Calculated properties

## sinoite (disilicon dinitride oxide), vacancy–vacancy complex (VO–VO), charge -2, atom: N with 3 Si at 1.70 to 1.76 Å, 2.7 Å from the defect
HSE06 ΔSCF on r²SCAN geometries results
remark: such values missed their lab check
binding-energy shift of the N 1s photoemission peak from its position in the defect-free material: -2.23 eV